DFT-r2SCAN run on CaMn₂O₅ (Pmmn), on the lattice of CaV2O5 finished: maximum local spin moment = 2.714 μ_B
DFT-HSE06 run on CsMnC₃N₃ (Fm3̄m), -1.5% uniaxial strain along [111] finished: maximum local spin moment = 1.800 μ_B
DFT-PBEsol run on MnPd₅ (Amm2), -1.5% uniaxial strain along [100] (remark: doubtful: the result may have an error that comes from the set-up or the analysis) finished: maximum local spin moment = 3.896 μ_B
WC run on CrIr₅ (Cmmm), spins parallel finished: maximum local spin moment = 1.233 μ_B
DFT-PBEsol run on SrCuNi2F8 (Cmmm) finished: maximum local spin moment = 1.602 μ_B
DFT-HSE06 run on ordered Cs₀.₅Rb₁.₅MnSb₂ (Amm2) finished: maximum local spin moment = 4.086 μ_B
HSE06+SOC run on rock-salt neptunium monosulfide finished: maximum local spin moment = 3.304 μ_B, largest magnitude of the atomic orbital moment μL = 5.058 μ_B; vs experiment: ordered moment 0.9 μB (NaCl type, for Np)
DFT-r2SCAN run on BaGdO₆I (P312) finished: maximum local spin moment = 6.745 μ_B
DFT-r2SCAN run on H₄MnO₂Cl₂ (C2/m), +1.5% uniaxial strain along [001] (remark: not the ground state) finished: maximum local spin moment = 4.557 μ_B, total energy per atom referenced to zero strain = 0.199 meV per atom, σ_uniaxial (tensile > 0) = 0.543 GPa
DFT (LDA) run on HgIrF₆ (R3̄) (remark: doubtful: the smearing may have much effect on the result) finished: maximum local spin moment = 0.504 μ_B
BLYP run on Cs2NaMnH6 (P-3m1), spins parallel finished: maximum local spin moment = 2.032 μ_B
DFT-PBEsol run on MnBiAsO₅ (P1̄) finished: maximum local spin moment = 4.386 μ_B